{"formula": "W_Ta in ε-TaN(10-11) (N termination, site depth 0.9 Å)", "xc": "rev-vdW-DF2", "height of W above the clean surface's top atoms [Å]": -0.95, "displacement of W from the lattice site [Å]": 0.07, "distance from W to the nearest N [Å]": 1.94, "distance from W to the nearest Ta [Å]": 2.76, "Bader charge of W [e]": 1.08, "largest displacement of a host atom [Å]": 0.08}